DFT results

[r²SCAN+rVV10] strained Si(001)-2x1:Cl (−1.5% in-plane, negative for compression), reaction GeH4(g) + Cl* → H* + GeH3Cl(g) (exchange with a surface group; the two bonds swap partners) at a surface Si atom, A = 2.29 nm² per surface cell: H–Si distance for the bond formed in the reaction, in the product = 1.49 Å
[ωB97M-V/C-PCM//B3LYP-D4] the aqueous cleavage of the Si-H bond of Si(SiH3)(NH2)(OH)-H (a cluster model of silicon with nitrogen) by HF2⁻, 3 further explicit waters, etchant at 1 mol/L, associative path (remark: this method missed its lab check; probably overstates the barrier, as another protonated group would leave first): ΔG‡ at 25 °C (maximum rise in G from the reactants or any prior minimum) = 64.9 kJ/mol, log₁₀(k_TST/s⁻¹) per bond (25 °C, [etchant] = 1 M) = 1.4
[ωB97X-D3(BJ)] initial adduct of HfCl4 with Si(NH2)4 in their gas-phase reaction to form Hf(NHSi(NH2)3)Cl3 and HCl, singlet; second reactant: a molecular model of an amino group; surface modeled: silicon nitride: entropy change from the isolated reactants at 298 K and 1 bar = -174.8 J/(mol K), additional inter-reactant Hf–N bond distance = 2.36 Å, Hf-N Mayer bond order (extra bond between the reactants) = 0.43, Hirshfeld group charge Q of the atoms originating from the first reactant = -0.43 e
[LAK on r²SCAN geometries] InGaZnO4 (amorphous, low density, 5.53 g/cm³), O atom (bonded to 2 Ga and 1 Zn; 2.67 Å from the defect) at interstitial H (charge -1; as H on metal; nearest metals In at 1.8 Å, In at 2.3 Å, Ga at 3.2 Å, Zn at 3.5 Å and Ga at 3.5 Å) (remark: such values missed their lab check; a learned potential made the glass; usually not the lowest form at this charge): ¹⁷O quadrupole coupling constant (C_Q) = 4.77 MHz